[r²SCAN on r²SCAN+rVV10 geometries] gaseous bis(tert-butylimido)bis(dimethylamido)molybdenum (Mo(NtBu)2(NMe2)2), C atom (bonded to 3 H and C; one of 6 alike), isolated molecular species: net Bader charge of the carbon atom in the ground state = 0.02 e, q_Bader(C) with the core hole (hole charge included) = -1.09 e
[r²SCAN on r²SCAN+rVV10 geometries] β-Si3N4(0001) surface with 6.0 NH2 and 6.0 NH groups per nm², C atom (bonded to 3 H and Al) of intact adsorbed AlMeCl2, coverage 0.67 × 10¹⁴ cm⁻²: net Bader charge of the carbon atom in the ground state = -0.72 e, q_Bader(C) with the core hole (hole charge included) = -1.37 e, Bader electrons gained by the adsorbate upon core-hole creation (overestimates the charge transfer) = 0.08
[r²SCAN on r²SCAN+rVV10 geometries] OH-terminated amorphous HfO2 (6.7 OH nm⁻²), C atom (bonded to H and 2 N) of intact adsorbed imidazole, coverage 0.84 × 10¹⁴ cm⁻² (remark: one small patch, and a learned potential made the glass): net Bader charge of the carbon atom in the ground state = 1.04 e, q_Bader(C) with the core hole (hole charge included) = -0.20 e, Bader electrons gained by the adsorbate upon core-hole creation (overestimates the charge transfer) = 0.15
[r²SCAN on r²SCAN+rVV10 geometries] gaseous tert-butylhydrazine (tBuNHNH2), C atom (bonded to 3 H and C; one of 3 alike), isolated molecular species: net Bader charge of the carbon atom in the ground state = -0.02 e, q_Bader(C) with the core hole (hole charge included) = -1.09 e, full span of initial-state C 1s XPS shifts within the set of like atoms (highest − lowest) = 0.32 eV